Within LAK on r2SCAN geometries, an O atom (bonded to 1 Ga and 2 Zn at 1.83 to 2.02 Å) in amorphous-phase InGaZnO₄ (quenched sample no. 8, free of defects) (remark: such values missed their lab check; a learned potential made the glass) is found to have a C_Q(¹⁷O) of 4.93 MHz.